* PbSnF2I2 (P4mm): r²SCAN calculated energy gap 2.05 eV
* TaVO5 (P21/m): HSE calculated energy gap 2.97 eV